Calculated properties

Sc2H2ClBr3 in P3m1 by rVV10 → electron band mass 1.89 m_e
ordered Sr0.5Ca0.5SnS2 in P2/m by DFT-PBEsol → electron band mass 0.26 m_e
Li4OI2 in I4/mmm by DFT-r2SCAN → electron band mass 0.67 m_e
K4Na2PSb in P-6m2 by DFT-r2SCAN → electron band mass 0.17 m_e
LiHfPtAl in F-43m by DFT-PBEsol → electron band mass 1.64 m_e
In3Ga3Sb2AsP3 in Cm by r2SCAN+D3(BJ)-ATM → electron band mass 0.07 m_e
Be3Cd3Se2Te4 in P3m1 by AM05+U → electron band mass 0.14 m_e
ordered Mg0.5Zn0.5Se in Pmn21 by MS1 (remark: doubtful: it relaxed to a cell whose proportions differ from the given one's by over 8%) → electron band mass 0.18 m_e
Zn3Se2O in Cmc21 by DFT-HSE06 → electron band mass 0.15 m_e
RbMgZnBO3Br2 in R3 by vdW-DF-cx → electron band mass 0.45 m_e
KBa2TaO5 in Immm by r2SCAN+D3(BJ)-ATM (remark: doubtful) → electron band mass 1.55 m_e
ordered Ge0.3Si0.7 in Imm2 by DFT-r2SCAN → electron band mass 0.27 m_e
YZnNS in R-3m by r2SCAN+D3(BJ) → electron band mass 0.25 m_e
ordered AlAs0.5Sb0.5 in Pmn21 by AK13 → electron band mass 0.28 m_e
ordered Sc0.5In0.25Al0.25N in Cmmm by DFT-r2SCAN (remark: doubtful) → electron band mass 0.34 m_e
YInS3 in Cmc21 by r2SCAN+D3(BJ) → electron band mass 0.44 m_e